DFT results

β-Si3N4, nitrogen antisite on the silicon site (N_Si), charge state -2, total spin 1/2, approximate point group C1 | r2SCAN on HSE06 geometries | summed spin population Σρ(N): 0.92 electrons | summed spin population Σρ(Si): 0.07 electrons